First-principles data

Task: estimate the r²SCAN result for orthorhombic TiV2B6 (Cmmm).
Answer: r2SCAN resistivity of a square wire of width 8 nm at 300 K 19.9 μΩ-cm